{"formula": "dissociation of SiHCl3* into SiCl3* and H* on the Si-terminated C54 TiSi2(111) surface precovered with 10.3 Cl atoms/nm²", "case": "A = 1.36 nm²", "xc": "harmonic transition-state theory on optB88-vdW//rev-vdW-DF2", "remark": "the same calculation in rev-vdW-DF2 missed its lab check on clean surfaces' barriers; the layer has a lower arrangement that the search missed; the barrier may be too high, as the path starts above the reactants' lowest state; the surface itself rearranges; counts from the reactant's rearranged layer; the top may be too high, as its layer is in a higher form than the reactant's; may include a further rebuilding of the surface; a lower path, on which other bonds change too, may exist; may be too fast, as any rise to the separated fragments isn't counted", "base-10 logarithm of the reaction probability per incident gas molecule at 300 °C, if not blocked by the layer": -12.3}
{"formula": "CO loss from adsorbed Rh(hfac)(CO)2, Rh(hfac)(CO)2* → Rh(hfac)(CO)* + CO*, on Rh(211) at an Al precoverage of 5.6 nm⁻²", "case": "1.78 nm² cell, hfac: hexafluoroacetylacetonate", "xc": "harmonic transition-state theory on rev-vdW-DF2", "remark": "this method missed its lab check on clean surfaces' barriers; may be too fast, as any rise to the separated fragments isn't counted", "reactive sticking coefficient at 300 °C (log10)": 0.0}